Simulation summary

When an O atom (neighbours Zn at 1.98 Å (which has 4 O), Zn at 2.01 Å (4 O), Zn at 2.12 Å (4 O), In at 2.25 Å (5 O); 2.31 Å from the defect) at interstitial H (charge 0; as H on metal; nearest metals Zn at 1.8 Å, Zn at 2.4 Å, Zn at 2.4 Å, Zn at 2.7 Å and Zn at 3.1 Å) in amorphous mixed oxide of indium, gallium and zinc in the atomic proportions 1:1:2 is calculated with r2SCAN (remark: a learned potential made the glass; this form is never the stable one in HSE06), the s-orbital spin population in the atom's PAW sphere is 0.006 electrons and the np↑ − np↓ within the atomic PAW sphere is 0.127 electrons.